Crystal  Space group  Case  Functional  Remark  Result
ZrTiSe2Te2  Pm  sheet, 1 layer  DFT (r2SCAN)  doubtful  density of electronic states g(E) within roughly 0.2 eV on either side of the Fermi level 0.203 states/eV per atom
Ni2AuCu8  -  (001) surface slab, with a thickness of about 11 Å, orientation given in the ordered crystal's own axes  OFR2  -  density of electronic states g(E) within roughly 0.2 eV on either side of the Fermi level 0.474 states/eV per atom
CeOBiS2  P4/nmm  -  DFT (PBEsol)  doubtful  density of electronic states g(E) within roughly 0.2 eV on either side of the Fermi level 1.845 states/eV per atom
ScZr5N6  C2/m  (010) surface, 4.8 Å film  hybrid DFT (HSE06)  -  density of electronic states g(E) within roughly 0.2 eV on either side of the Fermi level 0.486 states/eV per atom
CrPtNi3  C2/m  (010) surface, 5.4 Å film  DFT (r2SCAN)  -  density of electronic states g(E) within roughly 0.2 eV on either side of the Fermi level 1.542 states/eV per atom
Sr4Mg5La  P4/mmm  -  hybrid DFT (HSE06)  -  density of electronic states g(E) within roughly 0.2 eV on either side of the Fermi level 0.823 states/eV per atom
L21 NbCo2Al (110) surface  -  6.3-Å-thick slab  hybrid DFT (HSE06)  -  density of electronic states g(E) within roughly 0.2 eV on either side of the Fermi level 0.329 states/eV per atom; near-E_F spin polarization 51.46 %; maximum atom-resolved spin moment 1.518 μ_B
TaW (110) surface  Fd-3m, No. 227  6.8-Å-thick slab  DFT (PBEsol)  -  density of electronic states g(E) within roughly 0.2 eV on either side of the Fermi level 0.911 states/eV per atom
BaPt2Al2 (100) surface  P4/nmm, No. 129  8.9-Å-thick slab  PBEsol+SOC  doubtful  density of electronic states g(E) within roughly 0.2 eV on either side of the Fermi level 0.464 states/eV per atom
Ta2MoCo (110) surface  P4/mmm, No. 123  6.7-Å-thick slab  SG4  -  density of electronic states g(E) within roughly 0.2 eV on either side of the Fermi level 0.979 states/eV per atom
Sc2TiAs3  I4/mmm  (110) surface, 8.0 Å film  WC  -  density of electronic states g(E) within roughly 0.2 eV on either side of the Fermi level 0.388 states/eV per atom
Pd8AuIn2 (110) surface  C2/m, No. 12  7.7-Å-thick slab  DFT (PBEsol)  -  density of electronic states g(E) within roughly 0.2 eV on either side of the Fermi level 0.668 states/eV per atom
V5W2Cr (100) surface  I4/mmm, No. 139  10.6-Å-thick slab  hybrid DFT (HSE06)  -  density of electronic states g(E) within roughly 0.2 eV on either side of the Fermi level 0.813 states/eV per atom
TmAu2 (001) surface  I4/mmm, No. 139  4.5-Å-thick slab  TASK  -  density of electronic states g(E) within roughly 0.2 eV on either side of the Fermi level 2.179 states/eV per atom; near-E_F spin polarization -93.28 %; maximum atom-resolved spin moment 1.311 μ_B
PdAu3 (10-10) surface  P6_3/mmc, No. 194  9.8-Å-thick slab  DFT (r2SCAN)  -  density of electronic states g(E) within roughly 0.2 eV on either side of the Fermi level 0.300 states/eV per atom
Rh2Pd  P-3m1, No. 164  -  r²SCAN+SOC  -  density of electronic states g(E) within roughly 0.2 eV on either side of the Fermi level 1.575 states/eV per atom; average band velocity magnitude at E_F 3.585 10⁵ m/s
Ni7Zn3 (010) surface  C2/m, No. 12  3.6-Å-thick slab  hybrid DFT (HSE06)  doubtful: the cells may be in different spin or electronic states, so their differences needn't come from the stated change  density of electronic states g(E) within roughly 0.2 eV on either side of the Fermi level 0.169 states/eV per atom; near-E_F spin polarization 29.11 %; maximum atom-resolved spin moment 1.015 μ_B
AuCrTe2 (10-10) surface  R-3m, No. 166  3.4-Å-thick slab  DFT (PBEsol)  -  density of electronic states g(E) within roughly 0.2 eV on either side of the Fermi level 0.489 states/eV per atom; near-E_F spin polarization 71.49 %; maximum atom-resolved spin moment 3.362 μ_B
Ni2AsSe2  P6_3/mmc, No. 194  two-dimensional structure, 1 ML  DFT (LDA)  -  density of electronic states g(E) within roughly 0.2 eV on either side of the Fermi level 0.540 states/eV per atom
CrMoAs2 (010) surface  Pmc2_1, No. 26  12.5-Å-thick slab  DFT (LDA)  -  density of electronic states g(E) within roughly 0.2 eV on either side of the Fermi level 0.984 states/eV per atom
Nb4Pt (100) surface  C2/m, No. 12  6.6-Å-thick slab  DFT (PBEsol)  -  density of electronic states g(E) within roughly 0.2 eV on either side of the Fermi level 1.451 states/eV per atom
BaAuO2 (11-20) surface  P6_3/mmc, No. 194  4.2-Å-thick slab  WC  doubtful: a missing or small moment may come from starting with too little spin, or none  density of electronic states g(E) within roughly 0.2 eV on either side of the Fermi level 1.694 states/eV per atom
Cu2SiSe4 (101) surface  I-42m, No. 121  18.9-Å-thick slab  r²SCAN+SOC  -  density of electronic states g(E) within roughly 0.2 eV on either side of the Fermi level 0.736 states/eV per atom
Ru3Al2B2 (100) surface  Cmmm, No. 65  6.0-Å-thick slab  DFT (r2SCAN)  -  density of electronic states g(E) within roughly 0.2 eV on either side of the Fermi level 0.407 states/eV per atom